Calculations on an iridium atom occupying a titanium lattice site in ramsdellite TiO<sub>2</sub> (1 in 8) with MACE-MPA-0+D3(BJ) (machine-learned potential) yield a ΔE<sub>sub</sub> of 7.74 eV.

With PET-OMat-S (machine-learned potential), we obtain for a manganese atom occupying a molybdenum lattice site in 2H-MoTe<sub>2</sub> (No. 194) (1 in 8) (remark: doubtful: it includes the strain energy of another functional's geometry) a ΔE<sub>sub</sub> of 0.87 eV.

With HSE06 hybrid DFT, we obtain for Br substituting for S (site 3 of 3) in Mg2Pb2S3Se (Pm) (1 in 12) (remark: doubtful: it includes the strain energy of another functional's geometry) a ΔE<sub>sub</sub> of 1.09 eV.

With GGA-PBEsol, we obtain for tungsten on a lattice site in bcc V (1 in 32) a ΔE<sub>sub</sub> of -0.17 eV.